Compound	Space group	Method	Computed min. direct gap (incl. SOC) [eV]
HgTlBr₅	C2/c	r2SCAN+rVV10	0.71